a single Cu adatom on Co(0001) with Ru in a quarter of its top layer by r2SCAN+rVV10 (remark: this method missed its lab check on metal adatoms; the added element's arrangement is assumed) → adatom adsorption energy E<sub>ads</sub> (gas-phase atom as zero, negative if bound) -3.426 eV
the reaction 3 Mo(CO)6(g) + 2 SiH2Cl2(g) → Mo3Si(s) + SiCl4(g) + 18 CO(g) + 2 H2(g) by CCSD(T) with measured sublimation enthalpies and rev-vdW-DF2's formation energy of the solid → ΔH<sub>rxn</sub>(298 K) 6.20 eV
a-TiO<sub>2</sub> with a surface OH coverage of 4.1 per nm², reaction C5H7O2* + H2O → Hacac + OH* at a full inhibitor layer of acetylacetone (enol) (bound by Hacac + OH* → C5H7O2* + H2O; 2.0 per nm²), 1.46 nm² cell, gas at 10 Pa by transition-state theory on optB88-vdW//r2SCAN+rVV10 (remark: r2SCAN+rVV10 missed its lab check on layers' densities and losses; one patch of a glass that a learned potential made) → Arrhenius activation energy referenced to the adsorbed state at 250 °C 0.68 eV, decadic logarithm of the rate coefficient in s⁻¹ for reaction out of the adsorbed state at 250 °C 5.6, log k<sub>b</sub> (base 10, backward reaction, s⁻¹) at 250 °C 11.8, Arrhenius desorption energy E<sub>des</sub> of the gaseous product, T = 250 °C 0.83 eV, log10 of the first-order rate constant for desorption of the gaseous product in s⁻¹ at 250 °C 10.4, log10 of the reactive sticking coefficient at 250 °C -5.8
m-ZrO<sub>2</sub>(-111) hydroxylated with 4.5 bridging OH nm⁻², reaction O-H* + HfCp2Me2 → O-Hf(C5H5)Me2* + CpH (HfCp2Me2 = bis(cyclopentadienyl)dimethylhafnium), 1.33 nm² cell by HSE06-D3(BJ)//r2SCAN+rVV10 (remark: r2SCAN+rVV10 missed its lab check on barriers; a lower path may exist; includes a rearrangement of the surface) → activation energy E<sub>a</sub> referenced to the adsorbed state 0.73 eV
W impurity at the (11-21) symmetric tilt boundary with [1-100] tilt axis in hexagonal close-packed Ru, substituting on the most open Ru site, one solute atom per 0.84 nm² by r2SCAN meta-GGA (remark: this method missed its lab check) → solute binding energy relative to a substitutional site in bulk Ru, negative if bound -0.17 eV
O<sub>3</sub> on O/Ir(111) at an O precoverage of 5.8 atoms/nm², 1.03 nm² cell by RPBE//rev-vdW-DF2 (remark: the same calculation in rev-vdW-DF2 missed its lab check on clean surfaces; an adsorbed state may be short-lived; it may split as it lands) → E<sub>ads</sub> (negative if bound) -1.47 eV, adsorption energy difference from the bare surface (positive if weaker) 0.27 eV
gas-phase oxidative addition of NH<sub>3</sub> to Ir(Me-amd)(CO) to give IrH(Me-amd)(NH<sub>2</sub>)(CO), Me-amd: N,N'-dimethylacetamidinate by PBE0-D3(BJ)//ωB97X-D3(BJ) (remark: the same calculation in ωB97M-V missed its lab check on activation energies) → enthalpy of activation at 298 K (singlet pathway, from separated reactants) -59.1 kJ/mol
Ni<sub>2</sub>Ga<sub>3</sub> (P-3m1) by r2SCAN meta-GGA (remark: not checked against measurements) → Ni s-orbital share of the PDOS at E<sub>F</sub> 2 %, Ni-p fraction of the projected DOS at the Fermi energy 3 %, Ni d contribution to the projected density of states at the Fermi level 50 %, Ga s-orbital share of the PDOS at E<sub>F</sub> 7 %, Ga-p fraction of the projected DOS at the Fermi energy 39 %, Ga d contribution to the projected density of states at the Fermi level 1 %
ferroelectric Pca2_1 ZrO<sub>2</sub>(001) film sandwiched between Ru(0001) electrodes under short-circuit conditions, 8 cation planes thick, hcp Ru strained to fit the film, abrupt single-domain model, polarization counted from cubic fluorite by TASK on r2SCAN+rVV10 geometries (remark: the same calculation in r2SCAN+rVV10 missed its lab check; the electrode is strained by up to 5.5%; includes any change in the interface's bonding) → ΔΦ<sub>B</sub> for electrons (P away from electrode − P toward electrode) -0.25 eV
water attack facilitated by NH<sub>3</sub>(aq) on the SiN_x model cluster SiF<sub>3</sub>-NHSiH<sub>3</sub> with rupture of the Si–N bond, 3 further explicit waters, etchant at 1 mol/L, an alternative to the lowest path found, associative path by r2SCAN-D4/SMD//B3LYP-D4 (remark: this method missed its lab check; the vibrations don't confirm a saddle; ωB97M-V's Si-N barriers are far below those from measured etch rates) → largest free energy barrier at 25 °C measured from the reactants or any preceding minimum 25.8 kJ/mol
wurtzite AlN with Be on 8.33% of the cation sites and Si on 8.33% of the cation sites, stress-free, one quasi-random Al40Be4Si4N48 cell, single domain by HSE06 hybrid DFT (remark: not checked against measurements) → C11 410 GPa, C12 139 GPa, C13 109 GPa, C33 374 GPa, C44 125 GPa
Y2Ni2In (Cmmm), r2SCAN structure, axes c < a < b by DFT (PBEsol) → ρλ along the a axis at constant λ 10.3 ×10⁻¹⁶ Ω m², ρλ along the b axis at constant λ 30.4 ×10⁻¹⁶ Ω m², ρλ along the c axis at constant λ 12.6 ×10⁻¹⁶ Ω m², ρ<sub>0λ</sub> from the directionally averaged conductivity in the constant-mean-free-path approximation 14.3 ×10⁻¹⁶ Ω m²
a-Al<sub>2</sub>O<sub>3</sub> with a surface OH coverage of 7.2 per nm², reaction [C2H3O2]* + Mo(cht)(CO)3 → [C2H3O2]Mo(cht)(CO)2* + CO (Mo(cht)(CO)3 = tricarbonyl(cycloheptatriene)molybdenum) at a full inhibitor layer of acetic acid (bound by AcOH + OH* → C2H3O2* + H2O; 5.4 per nm²), less one molecule per cell,, 1.11 nm² cell by HSE06-D3(BJ)//r2SCAN+rVV10 (remark: not checked against measurements; from a constrained structure, not a true saddle; one patch of a glass that a learned potential made; the reference layer relaxed to a lower form; the slab has a lower form) → TS energy relative to separated reactants 0.91 eV, activation energy E<sub>a</sub> referenced to the adsorbed state 1.82 eV
HfI<sub>4</sub> on the mono-H-terminated diamond(100)-(2×1) surface, one H per dimer atom, coverage 0.99 per nm², intact by r2SCAN+rVV10 → surface deformation energy 0.00 eV, energy cost of distorting the adsorbate from its free geometry to its adsorbed geometry 0.00 eV, interaction energy between the distorted adsorbate and distorted surface -0.52 eV, adsorption energy contribution from nonlocal vdW correlation -0.46 eV, adsorption-induced change in zero-point energy 0.00 eV, highest harmonic ν̃ of the adsorbate 219 1/cm
P-4m2 phase of Si<sub>3</sub>Ge with boron substituted for 0.694% of its silicon atoms (2.5×10²⁰ dopants per cm³), ordered alloy, periodic array of neutral dopants, site beside 4 Si, at the undoped r2SCAN lattice, a competing form, moved to the site beside 2 Si and 2 Ge, site symmetry mm2 by r2SCAN meta-GGA (remark: not checked against measurements) → energy with respect to the energetically favoured geometry of site symmetry -42m 0.120 eV, average B nearest-neighbor distance 2.117 Å, minimum nearest-neighbour distance of B 2.086 Å, maximum nearest-neighbor (NN) distance d<sub>max</sub> of B 2.149 Å, B offset from the regular lattice position 0.02 Å
(2×1)-reconstructed Ge(100) surface with each dimer capped by one OH and one H and all OH on the same side of the row, band of the O-H stretch of OH bonded to Ge (the higher in wavenumber of 2 such; one mode per cell) at the reacting site after the step O-H* + HfCl4 → O-HfCl3* + HCl, 1.3 nm² cell by DFT (PBEsol) (remark: not checked against measurements; the product may have lower forms; rough, from few k-points) → in-plane IR intensity per cell (x + y) 3.6 km/mol
cubic In<sub>2</sub>O<sub>3</sub>, N<sub>O</sub>-N<sub>O</sub> complex, charge +1, spin 1/2, about C2 symmetry, nucleus: In with 5 O at 2.11 to 2.24 Å and 1 N at 2.30 Å, 2.3 Å from the atom with the most spin, mean of 2 alike by PBEsol on HSE06 geometries → quadrupolar coupling constant C<sub>Q</sub> of ¹¹⁵In -110 MHz, integrated spin magnetization in the atom's Voronoi volume 0.004 electrons
CoCp2 adsorbed on bare W(110), coverage 0.88 per nm², intact by rev-vdW-DF2 (remark: partly dissociated, with a bond stretched by over 18%) → shortest bond from adsorbate Co to surface W 2.56 Å
Al<sub>3</sub>Hf(001) surface Al vacancy (D022, Al-terminated), top atoms shifted to the lowest form found in the cut's own cell by DFT (PBEsol) (remark: the same calculation in r2SCAN missed its lab check on pure metals' adatoms) → activation energy for migration 0.42 eV, activation energy for diffusion (formation + migration), stoichiometric crystal at 300 °C 0.75 eV
tetragonal PbTi<sub>0.750</sub>Zr<sub>0.250</sub>O<sub>3</sub> with a 180° domain wall parallel to (100), one random arrangement of 180 sites by LDA on r2SCAN+rVV10 geometries (remark: not checked against measurements; may not be converged with the cell's length) → mean E<sub>b</sub> for domain wall motion by one step, wall kept flat 68 mJ/m²
glassy Ga<sub>2</sub>O<sub>3</sub>, O atom (bonded to 3 Ga; 3.01 Å from the defect) at an O vacancy holding one H (charge -1; as H on metal; the missing O was bonded to 3 Ga; nearest metals Ga at 1.3 Å, Ga at 1.8 Å, Ga at 2.5 Å, Ga at 3.0 Å and Ga at 3.1 Å) by HSE06 on r2SCAN geometries (remark: such values missed their lab check; a learned potential made the glass; metals trap two of the electrons, and in HSE06 such forms are almost never as stable as charge +1) → NQCC C_Q for ¹⁷O 5.81 MHz
Ru at the Σ5 (310)[001] symmetric tilt grain boundary in fcc Cu, one solute atom per 0.81 nm² by RPBE (remark: only its sign in r2SCAN was checked against measurements) → Rice-Wang change in work of separation per solute atom, solute at its most stable site on either fracture surface (negative if embrittling) 0.01 eV
In-doped wurtzite GaN with In on 33.3% of cation sites, (0001) film at +2% biaxial strain, one quasi-random Ga32In16N48 cell by r2SCAN+rVV10 → volume/cation 25.85 Å^3, c/a 1.572, mean u parameter 0.3835, (σ<sub>xx</sub> + σ<sub>yy</sub>)/2 with z along the plane normal, tensile positive 6.9 GPa
polar orthorhombic ZrO<sub>2</sub> (space group Pca2_1) with 3.12% of the cations replaced by Gd and 3.12% by Ta, stress-free, one quasi-random Zr30GdTaO64 cell, uniform polarization reversal through the tetragonal structure by r2SCAN+rVV10 → mean anion–cation relative displacement 0.575 Å, average dynamical charge per anion along the switching path -1.97 e
gaseous PH2(vinyl), name: vinylphosphine by PBE0-D3(BJ)//ωB97X-D3(BJ) (remark: not checked against measurements) → vertical ionization potential 9.63 eV, IE_ad 8.53 eV
Si(001)(2×1)-H, band of the Si-H stretch of SiH2 bonded to two Si (4 modes per cell) at the reacting site before the step H* + H* → H2(g) (with one atom from each of two neighbouring top atoms that aren't dimerised (SiH-H and SiH-H); each site atom also has an outer H), 2.4 nm² cell by r2SCAN+rVV10 → lower end of the band's harmonic frequency range 2160 1/cm, highest harmonic frequency in the band 2207 1/cm, band position in the harmonic approximation with the electric vector perpendicular to the surface 2189 1/cm, harmonic vibrational frequency (E ∥ surface) 2169 1/cm
a-In-Ga-O (cation ratio In:Ga = 1:1), O atom (neighbours In at 2.09 Å (which has 5 O), In at 2.12 Å (5 O), In at 2.14 Å (6 O); 2.78 Å from the defect) at an O vacancy holding two H (charge +1; as H2; the missing O was bonded to 3 Ga; nearest metals Ga at 1.8 Å, Ga at 2.2 Å, Ga at 2.3 Å, Ga at 3.3 Å and In at 3.4 Å) by HSE06 on r2SCAN geometries (remark: a learned potential made the glass; it may ionize in a larger cell; this form is never the stable one in HSE06) → atomic s spin population ρ<sub>s</sub> in the PAW sphere 0.007 electrons, spin-up minus spin-down p occupancy of the atom's PAW sphere 0.028 electrons
Be + Cr system (two neutral atoms in free space), lowest electronic state found, spin-unrestricted by scalar-relativistic r2SCAN → mean-square total spin ⟨S²⟩ at a distance of 1.3 Å 6.24, mean-square total spin ⟨S²⟩ at a distance of 1.4 Å 6.31, mean-square total spin ⟨S²⟩ at a distance of 1.5 Å 6.40, mean-square total spin ⟨S²⟩ at a distance of 1.6 Å 6.52, mean-square total spin ⟨S²⟩ at a distance of 1.8 Å 12.02, mean-square total spin ⟨S²⟩ at a distance of 2 Å 12.03
clean Si<sub>0.75</sub>Ge<sub>0.25</sub>(001)-(2×1) surface, reaction SiH4(g) → SiH3* + H* (dissociative adsorption) at the two atoms of one dimer (bare Si and bare Si), 2.41 nm² cell by rev-vdW-DF2//r2SCAN+rVV10 (remark: r2SCAN+rVV10 missed its lab check on barriers; one random arrangement of the alloy) → E<sub>a</sub> (relative to the adsorbed state) 0.35 eV, transition state energy with respect to the isolated reactants -0.01 eV, reverse reaction barrier 1.97 eV, overall energy barrier (largest rise from any state to a later one) 0.35 eV
Ta2AlC (P63/mmc), Co on Ta's site by r2SCAN meta-GGA → local magnetic moment on Co 1.56 Bohr magnetons, defect relaxation volume -3.8 Å^3, minimum Co-C distance 2.14 Å, minimum Co-Al distance 2.77 Å
free-standing pentagonal PdS<sub>2</sub> ML with Au on one Pd site by rev-vdW-DF2 (remark: a lower bound, as the guest's own compounds aren't counted; not checked against measurements) → formation energy of the neutral defect, S-rich, relative to face-centred cubic Au 0.78 eV, formation energy of the neutral defect, Pd-rich, relative to face-centred cubic Au 1.37 eV
HfO<sub>2</sub> on InGaZnO<sub>4</sub> (both amorphous), O atom (bonded to 1 H at 0.99 Å, 1 Zn at 1.99 Å and 1 Hf at 2.10 Å; bonded to the added H; 0.7 Å into the amorphous InGaZnO4 from the interface) at an O vacancy with added H (charge +3; 0.2 Å into the amorphous InGaZnO4 from the interface) in a stack by HSE06 ΔSCF (remark: atoms' shifts narrowly missed their lab check; one small model of the interface; includes a wider rearrangement of the stack; atoms move off their sites; the passivant doesn't stay bonded at the defect) → O 1s BE shift vs. the same atom without the defect 1.21 eV